formula & space group & theory & electronic DOS in a window of about ±0.4 eV centered on the Fermi energy [states/eV per atom] \\
\hline
CuPt4 & I4/m & DFT-PBEsol & 1.103 \\